First-principles data

Within HSE06 on r2SCAN geometries, an O atom (bonded to 1 Ga and 2 Zn; to 1 In, 1 Ga and 1 Zn without the defect; 2.35 Å from the defect) at an O vacancy (charge +2; the missing O was bonded to 2 In and 2 Zn; nearest metals Zn at 1.9 Å, Zn at 2.3 Å, In at 2.3 Å, In at 3.0 Å and Zn at 3.3 Å) in low-density amorphous structure of InGaZnO4 at 4.75 grams per cubic centimetre (remark: such values missed their lab check; a learned potential made the glass; the structure isn't a minimum in HSE06; includes a lasting rearrangement of the glass) is found to have a nuclear quadrupole coupling constant C_Q of ¹⁷O of 3.57 MHz.